crystal & system & theory & remark & result \\
\hline
CHCOH* on Ni(111) & - & r2SCAN+rVV10//rev-vdW-DF2 & the same calculation in rev-vdW-DF2 missed its lab check & energy of adsorption (negative = exothermic) -3.45 eV; formation energy w.r.t. CH$_{4}$(g) + H$_{2}$O(g) + H$_{2}$(g) 2.54 eV \\
Si(nPr)(OMe)3 adsorbed on hydroxylated monoclinic ZrO2(-111), with 4.5 bridging OH per nm² & coverage 0.75 per nm², intact & HSE06-D3//r2SCAN+rVV10 & not checked against measurements; a bond of the surface opens & adsorption energy, defined as E(adsorbate/surface) − E(surface) − E(free adsorbate) -2.39 eV \\
HfCp2Cl2 adsorbed on Si(100)-(2×1), with one OH and one H on each dimer, and every OH on the same side of the row & molecular adsorbate, areal density 0.85 nm⁻² & RPBE-D3//r2SCAN+rVV10 & not checked against measurements & adsorption energy, defined as E(adsorbate/surface) − E(surface) − E(free adsorbate) -0.76 eV \\
SiH3(NiPr2) adsorbed on bare RuAl(110) & coverage 1.00 per nm², intact & r2SCAN+rVV10 in VASP & this method missed its lab check; at best metastable, as a reacted form is lower in r2SCAN+rVV10 & adsorption energy, defined as E(adsorbate/surface) − E(surface) − E(free adsorbate) -1.07 eV \\
SiCl$_{4}$ adsorbed on single-layer MoSe$_{2}$ without a substrate & molecular adsorbate, areal density 0.66 nm⁻² & RPBE-D3//r2SCAN+rVV10 & not checked against measurements & adsorption energy, defined as E(adsorbate/surface) − E(surface) − E(free adsorbate) -0.44 eV \\
SiH$_{4}$/TiC(100) adsorption system with a bare substrate & molecular adsorbate, areal density 0.82 nm⁻² & rev-vdW-DF2 & the same calculation in r2SCAN+rVV10 missed its lab check; at best metastable, as a reacted form is lower in r2SCAN+rVV10 & adsorption energy, defined as E(adsorbate/surface) − E(surface) − E(free adsorbate) -0.66 eV \\
AlCl3 adsorbed on Al-terminated θ-CuAl2(001) & - & r2SCAN+rVV10//rev-vdW-DF2 & the same calculation in rev-vdW-DF2 missed its lab check & energy of adsorption (negative = exothermic) -1.80 eV; ΔE$_{f}$ (vs. Al(s), HCl(g), H$_{2}$(g)) -4.93 eV \\
NbCl$_{5}$ on an otherwise clean Rh(111) surface & molecular adsorbate, areal density 1.01 nm⁻² & rev-vdW-DF2 & the same calculation in r2SCAN+rVV10 missed its lab check; at best metastable, as a reacted form is lower in r2SCAN+rVV10 & adsorption energy, defined as E(adsorbate/surface) − E(surface) − E(free adsorbate) -3.40 eV \\
Me2NH on bare Cu(111) & molecular adsorbate, areal density 1.14 nm⁻² & r2SCAN+rVV10 & this method missed its lab check & adsorption energy, defined as E(adsorbate/surface) − E(surface) − E(free adsorbate) -1.06 eV \\
SiI$_{2}$ adsorbate on IrSi(011) with Si termination, indexed with axes b < a < c & - & r2SCAN+rVV10//rev-vdW-DF2 & the same calculation in rev-vdW-DF2 missed its lab check & energy of adsorption (negative = exothermic) -3.84 eV; formation energy w.r.t. HI(g) + SiH$_{4}$(g) + H$_{2}$(g) -3.66 eV \\
SF6 adsorbed on α-cristobalite SiO2(101) with 2.4 OSiMe3 and 2.4 OH per nm² & coverage 0.61 per nm², intact & HSE06-D3//r2SCAN+rVV10 & not checked against measurements; one of several forms of this termination & adsorption energy, defined as E(adsorbate/surface) − E(surface) − E(free adsorbate) -0.20 eV \\
WCl5 adsorbed on bare NiAl(110) & coverage 1.08 per nm², intact & rev-vdW-DF2 & the same calculation in r2SCAN+rVV10 missed its lab check & adsorption energy, defined as E(adsorbate/surface) − E(surface) − E(free adsorbate) -2.56 eV \\
H$_{2}$S on fluorinated α-Al$_{2}$O$_{3}$(1$\bar{1}$02), terminal F density 8.2 nm⁻², bridging F density 8.2 nm⁻² & molecular adsorbate, areal density 0.82 nm⁻² & rev-vdW-DF2//r2SCAN+rVV10 & not checked against measurements; the surface is metastable, as it has a lower form; a bond of the surface opens & adsorption energy, defined as E(adsorbate/surface) − E(surface) − E(free adsorbate) -0.45 eV \\
C$_{2}$H$_{2}$ on an otherwise clean Mo(110) surface & molecular adsorbate, areal density 0.89 nm⁻² & rev-vdW-DF2 & the same calculation in r2SCAN+rVV10 missed its lab check & adsorption energy, defined as E(adsorbate/surface) − E(surface) − E(free adsorbate) -4.14 eV \\
SiBr$_{2}$Cl$_{2}$ adsorbed on the Si-terminated (10$\bar{1}$1) surface of hexagonal MoSi$_{2}$ & - & rev-vdW-DF2 & this method missed its lab check & energy of adsorption (negative = exothermic) -0.50 eV; energy of formation from HCl(g), SiH$_{4}$(g), HBr(g) and H$_{2}$(g) -3.56 eV \\
CH3CH(CH3)OH adsorbed on Ru(0001) & - & RPBE//rev-vdW-DF2 & the same calculation in rev-vdW-DF2 missed its lab check & energy of adsorption (negative = exothermic) -0.02 eV; formation energy w.r.t. CH$_{4}$(g) + H$_{2}$O(g) + H$_{2}$(g) 2.57 eV \\
SiMe3(OMe) adsorbed on hydroxylated anatase TiO2(001), with 4.7 terminal OH per nm² & molecular adsorbate, areal density 0.78 nm⁻² & RPBE-D3//r2SCAN+rVV10 & not checked against measurements; the real surface's reconstruction is left out & adsorption energy, defined as E(adsorbate/surface) − E(surface) − E(free adsorbate) -0.89 eV \\
PH$_{3}$* on rutile SnO$_{2}$(110) fluorinated with 4.7 on-top and 4.7 bridging F per nm² & molecular adsorbate, areal density 0.78 nm⁻² & rev-vdW-DF2//r2SCAN+rVV10 & not checked against measurements; depends on the slab's thickness; at best metastable, as a reacted form is lower in r2SCAN+rVV10 & adsorption energy, defined as E(adsorbate/surface) − E(surface) − E(free adsorbate) -0.47 eV \\
thiophene adsorbed on amorphous HfO2 with 6.7 OH per nm² & molecular adsorbate, areal density 0.84 nm⁻² & r2SCAN+rVV10 & not checked against measurements; one small patch, and a learned potential made the glass & adsorption energy, defined as E(adsorbate/surface) − E(surface) − E(free adsorbate) -0.78 eV \\
clean Si-Co-Si trilayer-terminated CoSi2(111) with adsorbed AlCl3 & coverage 0.91 per nm², intact & rev-vdW-DF2 & not checked against measurements; counts from the monomer, though the vapour can be largely dimers & adsorption energy, defined as E(adsorbate/surface) − E(surface) − E(free adsorbate) -1.54 eV \\
NO adsorbed on Si-terminated NbSi2(10-12) & - & optB88-vdW//rev-vdW-DF2 & the same calculation in rev-vdW-DF2 missed its lab check; the surface itself rearranges; some starts fell apart, so it may be short-lived & energy of adsorption (negative = exothermic) -2.89 eV; formation energy w.r.t. NH$_{3}$(g) + H$_{2}$O(g) + H$_{2}$(g) 1.21 eV \\
(2,4-dimethylpentadienyl)(ethylcyclopentadienyl)ruthenium adsorbed on W(110), with half a layer of O in threefold hollows (2×1) & molecular adsorbate, areal density 0.88 nm⁻² & r2SCAN+rVV10 & not checked against measurements & adsorption energy, defined as E(adsorbate/surface) − E(surface) − E(free adsorbate) -1.19 eV \\
OH adsorbed on bare Ti(0001) & coverage 0.84 per nm², intact & r2SCAN+rVV10 & this method missed its lab check; the slab's magnetism is unchecked; the slab's magnetism is probably much exaggerated; at best metastable, as a reacted form is lower in r2SCAN+rVV10 & adsorption energy, defined as E(adsorbate/surface) − E(surface) − E(free adsorbate) -5.67 eV \\
cyclo[CH(SiCl3)CHCHCHCH] adsorbed on Ni/Si-terminated NiSi(010) (axes b < a < c) & - & optB88-vdW//rev-vdW-DF2 & the same calculation in rev-vdW-DF2 missed its lab check & energy of adsorption (negative = exothermic) -2.28 eV; energy of formation from HCl(g), SiH$_{4}$(g), CH$_{4}$(g) and H$_{2}$(g) 1.04 eV \\
Hf(OEt)4 adsorbed on 4H-SiC(0001), with one OH on each top Si atom & molecular adsorbate, areal density 0.56 nm⁻² & ωB97M-V//r2SCAN+rVV10 & not checked against measurements; an idealized termination; counts from the monomer, though the vapour can be largely dimers; at best metastable, as a reacted form is lower in r2SCAN+rVV10 & adsorption energy, defined as E(adsorbate/surface) − E(surface) − E(free adsorbate) -1.34 eV \\
TiCl$_{4}$ on the clean Ta-terminated (0001) surface of θ-TaN & molecular adsorbate, areal density 1.12 nm⁻² & r2SCAN+rVV10 & this method missed its lab check; partly dissociated, with a bond stretched by over 18%; the surface is metastable, as it has a lower form; at best metastable, as a reacted form is lower in r2SCAN+rVV10 & adsorption energy, defined as E(adsorbate/surface) − E(surface) − E(free adsorbate) -4.50 eV \\
H2S adsorbed on fluorinated β-Ga2O3(010), with 2.9 terminal F and 8.7 bridging F per nm² & coverage 0.73 per nm², intact & RPA@PBEsol//r2SCAN+rVV10 & not checked against measurements; the surface is metastable, as it has a lower form & adsorption energy, defined as E(adsorbate/surface) − E(surface) − E(free adsorbate) -1.02 eV \\
DEZn adsorbed on clean Al(111) & molecular adsorbate, areal density 0.91 nm⁻² & r2SCAN+rVV10 & this method missed its lab check; at best metastable, as a reacted form is lower in r2SCAN+rVV10 & adsorption energy, defined as E(adsorbate/surface) − E(surface) − E(free adsorbate) -0.76 eV \\
atomic F adsorbed on bare α-MoO3(010) & coverage 0.77 per nm² & rev-vdW-DF2//r2SCAN+rVV10 & not checked against measurements & adsorption energy, defined as E(adsorbate/surface) − E(surface) − E(free adsorbate) -0.99 eV; E$_{ads}$ (vs. ½ F$_{2}$) 0.19 eV \\
Al(CH$_{3}$CH(CH$_{2}$)CH$_{3}$)F$_{2}$ adspecies on the (110) surface of Al/Ir-terminated IrAl & - & RPBE//rev-vdW-DF2 & the same calculation in rev-vdW-DF2 missed its lab check & energy of adsorption (negative = exothermic) -1.18 eV; formation energy w.r.t. Al(s) + CH$_{4}$(g) + HF(g) + H$_{2}$(g) -0.58 eV \\
MoO2Cl2 adsorbed on a free monolayer of MoS2 & coverage 0.72 per nm², intact & ωB97M-V//r2SCAN+rVV10 & not checked against measurements & adsorption energy, defined as E(adsorbate/surface) − E(surface) − E(free adsorbate) -0.49 eV \\
AlMe3 adsorbed on Si0.5Ge0.5(100), with OH on each dimer's Si and H on its Ge, on alternate sides of the row & molecular adsorbate, areal density 0.82 nm⁻² & rev-vdW-DF2//r2SCAN+rVV10 & not checked against measurements; one random arrangement of the alloy; counts from the monomer, though the vapour can be largely dimers; at best metastable, as a reacted form is lower in r2SCAN+rVV10 & adsorption energy, defined as E(adsorbate/surface) − E(surface) − E(free adsorbate) -1.24 eV \\